Formula  Space group  System  Functional  Remark  Average Fermi velocity [×10⁵ m/s]
Ta3Sn  Pm-3n  r2SCAN structure  r²SCAN  -  3.39
W₂N  I4₁/amd  r2SCAN lattice parameters and atomic positions  LAK  the lattice has imaginary phonons at 295 K in one or more functionals  5.63
Sn₄P₃  R3̄m  r2SCAN lattice parameters and atomic positions  r²SCAN  -  9.25
Lu₆Ni₂Sn  Immm  r2SCAN-relaxed structure, a < b < c  r²SCAN  -  2.02
YNiIn₂  Cmcm  r2SCAN-relaxed structure, a < c < b  LAK  -  5.63
Mo3Ir  Pm-3n  r2SCAN structure  LAK  the lattice has imaginary phonons at 295 K in one or more functionals  3.67
Lu₂Ni₁₂As₇  P6̄  r2SCAN lattice parameters and atomic positions  r²SCAN  -  2.14
La₅Cu₄P₄O₄Cl₂  I4/mmm  r2SCAN lattice parameters and atomic positions  r²SCAN  -  4.69
ScAg₄  I4/m  r2SCAN lattice parameters and atomic positions  r²SCAN  -  6.45
AuIn2  Fm-3m  r2SCAN structure  r²SCAN + SOC  -  12.2
Lu₅Ge₃C  P6₃/mcm  r2SCAN lattice parameters and atomic positions  HSE06  -  3.26
PdSn₃  Cmce  crystal structure from r²SCAN, cell edges b, c, a in order of increasing length  r²SCAN + SOC  -  7.16